Computed values

Task: estimate the vdW-DF-C09 result for monoclinic Ga3InO6 (Cm) (remark: doubtful).
Answer: hole mass (harmonic mean over directions) 0.599 m_e

Task: estimate the PBEsol result for HfZrO4 (Pmmn) (+4.5% shear strain between [100] and [001]) (remark: doubtful).
Answer: hole mass (harmonic mean over directions) 1.596 m_e